Computed values

| Crystal | Space group | Functional | Remark | Formation enthalpy [eV per atom] | measured |
|---|---|---|---|---|---|
| rhombohedral Ga3Al5As4P4 | R3m | r2SCAN-L | doubtful: it includes the strain energy of another functional's geometry | -0.59 | - |
| tetragonal LaAuGa6 | P4/mmm | PBEsol | - | -0.46 | - |
| Ba2SeH2 | I4/mmm | PBEsol | - | -1.12 | - |
| PdV | Pm-3m | r2SCAN+rVV10 | - | -0.07 | - |
| Cs2Ta2TeSSe4 | P1 | r2SCAN | - | -1.14 | - |
| Ti5WIn2 | I4/mmm | HSE06 | - | -0.15 | - |
| orthorhombic W2PtIr | Amm2 | r2SCAN | - | -0.13 | - |
| NiBiTe | Pmn21 | LDA | - | -0.22 | - |
| WRh2Al | P4/mmm | LDA | - | -0.65 | - |
| cubic Ca2NiPd | Fm-3m | r2SCAN | - | -0.26 | - |
| tetragonal Ta3Nb5Mo4 | I4/mmm | SevenNet-l3i5 (machine-learned potential) | - | -0.11 | - |
| Ti2Ru3PtAl2 | P4/mmm | LDA | - | -0.86 | - |
| hexagonal YScCS | P-6m2 | r2SCAN | - | -1.55 | - |
| tetragonal BaSnF4 | P4/mmm | LDA | doubtful: it includes the strain energy of another functional's geometry | -3.25 | - |
| cubic Ba3MgN | Pm-3m | HSE06 | - | -0.17 | - |
| hexagonal SnMoS2Te2 | P-6m2 | rVV10 | - | -0.22 | - |
| monoclinic HfZr3Zn2N2 | Cm | BEEF-vdW | doubtful: it includes the strain energy of another functional's geometry | -0.94 | - |
| tetragonal HfSiO4 | I-4m2 | PBEsol | doubtful: two programs disagree under PBEsol | -3.12 | HfSiO4 (hafnon (zircon structure), I41/amd): formation enthalpy -2050.6 kJ/mol (298 K, drop solution calorimetry) |
| RbKSn2Sb2 | P4mm | MACE-MPA-0 (machine-learned potential) | - | -0.25 | - |
| Sc2Rh4Cu2B | I4/mmm | LDA | doubtful: it includes the strain energy of another functional's geometry | -0.70 | - |
| Sc2CS | R3m | r2SCAN | - | -1.49 | - |
| monoclinic PbCdS2 | C2/m | r2SCAN+rVV10+SOC | doubtful: it includes the strain energy of another functional's geometry | -0.69 | - |
| tetragonal HfTi3C2N2 | P4/mmm | rev-vdW-DF2 | doubtful: it includes the strain energy of another functional's geometry | -1.51 | - |
| orthorhombic Ga5Sb3Se3 | Pmm2 | PET-MAD-S 1.6 (machine-learned potential) | - | -0.41 | - |
| cubic Nb6IrNi | Pm-3 | LDA | - | -0.24 | - |
| CoGaF6 | R-3 | r2SCAN | - | -2.49 | - |
| LaRuBN | P4/nmm | HSE06 | doubtful: it includes the strain energy of another functional's geometry | -0.96 | - |
| tetragonal Ta2V2GeSi | P4mm | r2SCAN+SOC | - | -0.53 | - |
| TaWGeSi3 | P4mm | r2SCAN | - | -0.24 | - |
| hexagonal VSn | P6/mmm | RPA@r2SCAN | - | -0.15 | - |
| rhombohedral VFeO3 | R3 | r2SCAN | doubtful | -2.15 | - |
| cubic HfHgCu4 | F-43m | r2SCAN+SOC | - | -0.17 | - |